{"formula": "orthorhombic Al2W", "sg": "Cmcm, #63", "xc": "optB88-vdW", "calculated band gap [eV]": 0.00}
{"formula": "tetragonal BCNi4", "sg": "P4/mmm, #123", "case": "with the lattice vectors of Ag4BC", "xc": "HSE", "calculated band gap [eV]": 0.00}
{"formula": "Ga5N2PAs2", "sg": "R3m", "xc": "r²SCAN", "calculated band gap [eV]": 0.00}
{"formula": "rhombohedral N2SrZr", "sg": "R-3m, #166", "case": "+3.6% (0001) biaxial strain, out-of-plane dimension fixed", "xc": "HSE", "calculated band gap [eV]": 1.30}